Calculated properties

Ge(110) surface with all other surface sites capped by H, reaction H2O(g) → OH* + H* (dissociative adsorption) at two bonded surface atoms (bare Ge and bare Ge), lateral cell area of 1.36 nm²
functional: RPBE//r2SCAN+rVV10
remark: r2SCAN+rVV10 missed its lab check on barriers
activation barrier relative to the adsorbed state: 1.20 eV
apparent barrier referenced to separated reactants: 0.98 eV
barrier for the reverse reaction: 1.71 eV

amorphous phase of HfAl2O5, reaction Al-O + NH3 → Al-NH2 + H-O of one molecule with one Al-O bond, at one 1.83 Å bond picked for a low transition state and for a low product, with the attacked Al bonded to 4 O, and the leaving O to 2 Al and 1 Hf at angles of 109° and 132° to the bond
functional: r2SCAN+rVV10
remark: barely checked against measurements; a learned potential made the glass; other bonds change too; probably about 0.2 eV too low, to judge by coupled cluster on molecules; the search is unsure in glasses with a metal; includes the molecule's move from another atom, where it may react more easily
ETS − E(lowest state of the molecule beside the bond): 0.91 eV

α-quartz SiO2(10-10) with 7.6 vicinal silanols per nm², etch step (*O)3Si(OH) + HF(g) + NH3(g) → (*O)2SiF(OH) + *OH + NH3(g) (HF breaking the Si-O back bond, with NH3 as the proton's relay), 1.31 nm² cell
functional: HSE06-D3(BJ)//r2SCAN+rVV10 with a CCSD(T) cluster correction
remark: r2SCAN+rVV10 missed its lab check on barriers
activation barrier relative to the adsorbed reactants: 1.52 eV
ΔE‡ measured from the separated reactants: 0.39 eV
backward barrier from the surface-bound products: 0.32 eV

amorphous HfO2 with 6.7 OH/nm², reaction [C2H3O2]* + Hf(OtBu)4 → OtBu* + [C2H3O2]Hf(OtBu)3* (Hf(OtBu)4 = tetrakis(tert-butoxo)hafnium) at a full inhibitor layer of acetic acid (bound by AcOH + OH* → C2H3O2* + H2O; 6.7 per nm²), less one molecule per cell,, slab cell with a surface area of 1.19 nm²
functional: r2SCAN+rVV10
remark: not checked against measurements; crowded by its periodic images; from a constrained structure, not a true saddle; one patch of a glass that a learned potential made; other bonds change too
activation energy from the adsorbed state: 1.79 eV

β-Si3N4(0001) with 6.0 NH2 and 6.0 NH per nm², reaction N-H* + Hf(OtBu)4 → N-Hf(OtBu)3* + tBuOH (first ligand exchange), 1.50 nm² cell
functional: r2SCAN+rVV10
remark: this method missed its lab check on barriers
activation barrier relative to the adsorbed state: 0.84 eV
apparent barrier referenced to separated reactants: -0.12 eV
backward barrier from the adsorbed products: 0.37 eV
energetic span of the reaction path, desorption included (largest rise from any state to a later one): 0.87 eV

Si0.5Ge0.5(100)-(2×1), with one Cl on each dimer atom, etch step (*Ge)2GeCl2 → the surface without it + GeCl2(g) (GeCl2 leaving; once the site has reacted with 1 Cl2), at a site where one Ge atom starts bonded to Cl at 2.14, Cl at 2.25, Ge at 2.43, Ge at 2.53 Å, 1.22 nm² cell
functional: HSE06-D3(BJ)//r2SCAN+rVV10
remark: r2SCAN+rVV10 missed its lab check on barriers; a lower path may exist; includes the strain of a crowded layer; one random arrangement of the alloy
activation energy from the initial state: 0.93 eV
Ea,rev (from an intermediate): 0.83 eV
effective barrier including desorption, defined as the largest rise from any state to a later state: 1.10 eV

clean GaN(000-1) 2x2, Ga adatom model, reaction C3H8(g) → CH(CH3)2* + H* (dissociative adsorption; CH(CH3)2 goes to the Ga adatom and H to the N rest atom) at an adatom and the nearest rest atom (bare Ga and bare N), lateral cell area of 1.05 nm²
functional: RPBE//r2SCAN+rVV10
remark: r2SCAN+rVV10 missed its lab check on barriers
activation barrier relative to the adsorbed state: 1.29 eV
apparent barrier referenced to separated reactants: 1.48 eV
barrier for the reverse reaction: 3.42 eV
energetic span δE, max(Ej − Ei) with state j after state i: 1.48 eV

fluorine-passivated Si(100)-2×1 surface with one fluorine atom on each dimer atom, etch step (*O)2(*SiF)SiF + HF(g) → (*O)2SiF2 + *SiHF (HF breaking the Si-Si dimer bond; O inserted in two of its back bonds), 1.18 nm² slab model
functional: HSE06-D3(BJ)//r2SCAN+rVV10 with a CCSD(T) cluster correction
remark: r2SCAN+rVV10 missed its lab check on barriers
activation barrier relative to the adsorbed reactants: 1.96 eV
ΔE‡ measured from the separated reactants: 1.73 eV
reverse activation barrier: 3.80 eV
overall barrier height (largest energy of any state relative to any preceding state): 1.96 eV